{"compound": "zinc-blende AlP", "space_group": "F-43m", "system": "Nb on Al's site", "method": "HSE", "distance from the Nb atom to its nearest neighbour, P (charge +2) [Å]": 2.40, "displacement of the Nb atom from the lattice site (charge +2) [Å]": 0.09, "distance from the Nb atom to its nearest neighbour, P (charge +1) [Å]": 2.42, "displacement of the Nb atom from the lattice site (charge +1) [Å]": 0.08, "distance from the Nb atom to its nearest neighbour, P (charge 0) [Å]": 2.44, "displacement of the Nb atom from the lattice site (charge 0) [Å]": 0.05}